Simulation summary

AgBiIn4S8 [R3m] by r²SCAN (remark: signs depend on the cell's orientation) → piezoelectric matrix element d15 (strain-charge form) -4.5 pC/N, piezoelectric matrix element d22 (strain-charge form) 1.5 pC/N, piezoelectric matrix element d31 (strain-charge form) -0.9 pC/N, piezoelectric matrix element d33 (strain-charge form) 1.1 pC/N
chalcopyrite AgInSe2 [I-42d], electron transport by r2SCAN + spin-orbit coupling (remark: The undoped crystal's own electrons and holes change the coefficient by 10 μV/K or more up to 10¹⁸ per cm³ at 600 K and up to 10¹⁸ at 900 K, and the second set's often at heavier doping and lower temperature too. Those values hang on the gap, and on giving electrons and holes the same relaxation time. r2SCAN usually makes a gap too narrow. HSE06 gives these bands a gap of 0.90 eV) → S (900 K, doping 1e+18 cm⁻³) -191 μV/K, S (900 K, doping 1e+19 cm⁻³) -149 μV/K
ErSCl [Pmmn], electron transport by r2SCAN + spin-orbit coupling → max. power factor/τ (Seebeck magnitude ≥ 100 μV/K, T = 300 K) 17 ×10¹⁰ W/(m K² s)
MgFe(CO3)2 [P-1] by r2SCAN+U → mean atomic volume 9.5 Å3/atom
ordered Hg0.25Zn0.75S [Pmn21] by r²SCAN → highest linear electro-optical (Pockels) coefficient 3.93 pm/V, (n³r)_max 59.5 pm/V, maximum n³r/ε with ε along the applied field 5.48 pm/V
LaAl [Cmcm] by r²SCAN → (1/ρ)(dρ/dT) at 300 K 0.35 % per K, resistivity ρ at T = 77 K 8.7 micro-ohm cm, 8 nm wire resistivity at 300 K along the best of three axes 52 micro-ohm cm, current-weighted MFP at 300 K 7.9 nm, Drude relaxation time at 300 K 17 fs, κel at 300 K from the Wiedemann–Franz relation 16 W/mK
Sr2ZnTeO6 [C2/m] by r²SCAN → wavenumber of the most intense infrared band 642 cm^-1, intensity of the strongest IR band 842 km/mol, total infrared intensity 6492 km/mol, highest polar LO phonon frequency 738 cm^-1
NbNiB2 [Pnma] by r²SCAN → slope of ω(P) for the highest-energy phonon 4.2 cm-1/GPa, Gruneisen parameter of the highest phonon mode 1.60, lowest mode gamma of vibrations at 50 cm-1 or higher 1.29, volumetric elastic modulus 285 GPa
HgIr2S4 [Fd-3m] by r²SCAN → F_vib(50 K) 44 meV atom⁻¹, F_vib(100 K) 41 meV atom⁻¹, F_vib(200 K) 26 meV atom⁻¹, F_vib(298 K) 2 meV atom⁻¹, F_vib(600 K) -113 meV atom⁻¹, F_vib(1000 K) -323 meV atom⁻¹
LaAlTeO6 [P-31c], temperature: 300 K by r²SCAN → ω at 50% κph accumulation 69 cm^-1, ω at 90% κph accumulation 206 cm^-1
AuGeP [C2], at 600 K by r²SCAN → κL along a 9.3 W/mK, lattice thermal conductivity along the b axis 14 W/mK, c-axis phonon thermal conductivity kph 14 W/mK
MgGaAlO4 [P4122] by r²SCAN → highest polar LO phonon frequency 785 cm^-1
MoPO4 [Cmcm] by r2SCAN+U (remark: without LO-TO splitting) → highest-frequency Γ mode without LO–TO splitting 1206 cm^-1
SrSi6N8 [Imm2], electrons by HSE06 + spin-orbit coupling → S (600 K, doping 1e+18 cm⁻³) -639 μV/K, S (600 K, doping 1e+19 cm⁻³) -441 μV/K, S (600 K, doping 1e+20 cm⁻³) -245 μV/K, S (600 K, doping 1e+21 cm⁻³) -78 μV/K
ScIr3Si7 [R-3c], electron transport by HSE06 + spin-orbit coupling → S (600 K, doping 1e+18 cm⁻³) -36 μV/K, S (600 K, doping 1e+19 cm⁻³) -50 μV/K, S (600 K, doping 1e+20 cm⁻³) -128 μV/K, S (600 K, doping 1e+21 cm⁻³) -79 μV/K
BiSb3Te3S3 [Cm] by r2SCAN+rVV10 (remark: has imaginary modes; without LO-TO splitting) → highest-frequency Γ mode without LO–TO splitting 258 cm^-1
PNF2 [Cmc21] by r2SCAN+rVV10 (remark: without LO-TO splitting) → highest-frequency Γ mode without LO–TO splitting 1370 cm^-1
NaYSiO4 [Pnma] by r²SCAN → total (electronic + ionic) dielectric constant 7.8
La5O2NS4 [C2/m] by r²SCAN → F_vib(50 K) 39 meV atom⁻¹, F_vib(100 K) 36 meV atom⁻¹, F_vib(200 K) 20 meV atom⁻¹, F_vib(298 K) -6 meV atom⁻¹, F_vib(600 K) -127 meV atom⁻¹, F_vib(1000 K) -346 meV atom⁻¹
InSbTe2 [R3m], electrons by HSE06 + spin-orbit coupling → S (600 K, doping 1e+18 cm⁻³) 7 μV/K, S (600 K, doping 1e+19 cm⁻³) -7 μV/K, S (600 K, doping 1e+20 cm⁻³) -95 μV/K, S (600 K, doping 1e+21 cm⁻³) -76 μV/K
Rb2CoF6 [Fm-3m], at 300 K by r2SCAN+U → phonon frequency below which 50% of the heat is carried for a grain size of 100 nm 48 cm^-1, phonon frequency below which 90% of the heat is carried for a grain size of 100 nm 88 cm^-1
YCu2ScO2Se2 [P4mm], electron transport by HSE06 + spin-orbit coupling → S (900 K, doping 1e+18 cm⁻³) -684 μV/K, S (900 K, doping 1e+19 cm⁻³) -486 μV/K, S (900 K, doping 1e+20 cm⁻³) -289 μV/K, S (900 K, doping 1e+21 cm⁻³) -108 μV/K
Ho(SeO3)Cl [Pnma], at 300 K by r²SCAN → ω at 50% κph accumulation 44 cm^-1, ω at 90% κph accumulation 146 cm^-1
CuAu-ordered CuInTe2 [P-4m2], electron transport by r2SCAN + spin-orbit coupling (remark: The undoped crystal's own electrons and holes change the coefficient by 10 μV/K or more up to 10¹⁹ per cm³ at 600 K and up to 10¹⁹ at 900 K, and the second set's often at heavier doping and lower temperature too. Those values hang on the gap, and on giving electrons and holes the same relaxation time. r2SCAN usually makes a gap too narrow. HSE06 gives these bands a gap of 0.63 eV) → S (300 K, doping 1e+18 cm⁻³) -310 μV/K, S (300 K, doping 1e+19 cm⁻³) -151 μV/K, S (300 K, doping 1e+20 cm⁻³) -48 μV/K